{"formula": "Zn4Se3S", "sg": "R3m", "xc": "r2SCAN+rVV10", "degree of flatness of the equilibrium particle shape": 1, "average surface energy of the equilibrium crystal shape [J m-2]": 0.56, "equilibrium morphology sphericity": 0.905}
{"formula": "Ag2GeS3", "sg": "Cmc21", "xc": "r2SCAN+rVV10", "degree of flatness of the equilibrium particle shape": 1.35, "Wulff area fraction of the main facet family [%]": 36, "average surface energy of the equilibrium crystal shape [J m-2]": 0.406}
{"formula": "8H-zinc sulphide", "sg": "P63mc", "xc": "r2SCAN+rVV10", "degree of flatness of the equilibrium particle shape": 1}
{"formula": "SnSiO3", "sg": "P2/c", "xc": "r2SCAN+rVV10", "remark": "with most of the surface rearranged", "degree of flatness of the equilibrium particle shape": 1.09, "Wulff area fraction of the main facet family [%]": 27}